DFT results

YNbN$_2$ (space group P6$_3$/mmc) was studied in DFT (r2SCAN), where its free path beyond which half of the heat is carried at 300 K by the Boltzmann equation in r2SCAN equals 155.2 nm and its share of the heat-carrying phonons' scattering that is by four-phonon collisions at 300 K by the Boltzmann equation in r2SCAN equals 9.3 %. rhombohedral C60 polymer (C) was studied in r2SCAN+rVV10, where its free path beyond which half of the heat is carried at 300 K by the Boltzmann equation in r2SCAN equals 824.1 nm, its mean lattice thermal conductivity with one isotope of each element at 300 K by the Boltzmann equation in r2SCAN equals 145.66 W/(m K) and its share of the heat-carrying phonons' scattering that is by four-phonon collisions at 300 K by the Boltzmann equation in r2SCAN equals 1.0 %. Within r2SCAN+rVV10, Bi$_3$InS$_6$ (space group R3m) is found to have a free path beyond which half of the heat is carried at 300 K by the Boltzmann equation in r2SCAN of 17.9 nm, a mean lattice thermal conductivity with one isotope of each element at 300 K by the Boltzmann equation in r2SCAN of 1.38 W/(m K), a share of the heat-carrying phonons' scattering that is by four-phonon collisions at 300 K by the Boltzmann equation in r2SCAN of 18.2 % and a lattice thermal conductivity in its best direction at 300 K by the Boltzmann equation in r2SCAN of 1.80 W/(m K). Gd$_5$Ru$_2$O$_{12}$ (space group C2/m) was studied in DFT (r2SCAN), where its free path beyond which half of the heat is carried at 300 K by the Boltzmann equation in r2SCAN equals 74.4 nm and its share of the heat-carrying phonons' scattering that is by four-phonon collisions at 300 K by the Boltzmann equation in r2SCAN equals 3.2 %.